A neutral missing yttrium atom (VY) (next to 2 Pt and 2 Se) in Pt2 Se2 Y7 [Imm2] (33-atom host supercell, chemical potentials taken from the elemental phases) was studied in r2SCAN+SOC (remark: doubtful: it includes the strain energy of another functional's geometry), where its defect formation energy equals 2.68 eV. Within r2SCAN-L, a neutral Zn vacancy (next to 1 Se and 3 Te) in CdZn2Se2Te [P3m1] (24-atom cell, from the pure elements) (remark: doubtful: it includes the strain energy of another functional's geometry) is found to have a defect formation energy of 2.50 eV. Within PBEsol, neutral interstitial tellurium (Te_i) in Be1 Hg6 Te7 [R3] (28-atom host supercell, chemical potentials taken from the elemental phases) is found to have a defect formation energy of 1.43 eV. A neutral missing zirconium atom (VZr) in Ge6 Ni7 Zr4 [Im-3m] (34-atom host supercell, chemical potentials taken from the elemental phases) was studied in HSE06 (remark: doubtful: it includes the strain energy of another functional's geometry), where its defect formation energy equals 3.00 eV. Within r²SCAN, a neutral W vacancy (site 2 of 2) in Nb3W4 [R3] (35-atom cell, Nb-rich) is found to have a defect formation energy of 4.14 eV. A neutral sulfur-on-bismuth antisite (SBi) in Bi4 S1 Y5 [I4/m] (30-atom host supercell, chemical potentials taken from the elemental phases) was studied in LDA (remark: doubtful: it includes the strain energy of another functional's geometry), where its defect formation energy equals -1.69 eV. A neutral cobalt-on-silicon antisite (CoSi) in Co1 Mn2 Si1 [I4/mmm] (32-atom host supercell, chemical potentials taken from the elemental phases) was studied in PET-OMat-S (machine-learned potential), where its defect formation energy equals 1.95 eV. A neutral missing indium atom (VIn) (site 6 of 6) in Al1 In3 N4 [Pm] (32-atom host supercell, chemical potentials taken from the elemental phases) was studied in MS-B86bl (remark: doubtful: it includes the strain energy of another functional's geometry), where its defect formation energy equals 5.21 eV. A neutral missing magnesium atom (VMg) (8-fold site) in Au3 Ga1 Mg4 [P4/mmm] (32-atom host supercell, chemical potentials taken from the elemental phases) was studied in r²SCAN (remark: doubtful), where its defect formation energy equals 1.62 eV. Within PBEsol, a neutral missing oxygen atom (VO) in O3 Sb1 Tl1 [R-3] (30-atom host supercell, chemical potentials taken from the elemental phases) is found to have a defect formation energy of 3.50 eV. Within PBEsol, a neutral missing carbon atom (VC) in As1 Au1 C2 Ti4 [P-6m2] (32-atom host supercell, chemical potentials taken from the elemental phases) is found to have a defect formation energy of 2.66 eV. Within r²SCAN, a neutral missing fluorine atom (VF) (next to 2 Ca, 8 F, 1 Na and 1 Y) in Ca1 F6 Na1 Y1 [P3] (27-atom host supercell, chemical potentials taken from the elemental phases) is found to have a defect formation energy of 7.02 eV.